{"compound": "BiMgBaH", "space_group": "P3m1, #156", "system": "neutral missing Bi atom, 32-site supercell", "method": "HSE", "calculated gap between filled and empty levels [eV]": 0.000}
{"compound": "Pt3Si", "space_group": "C2/m, #12", "system": "As at the Si position, 1-in-8 replacement", "method": "rev-vdW-DF2", "density of states within about 0.4 eV of the Fermi level [states/eV per atom]": 0.352}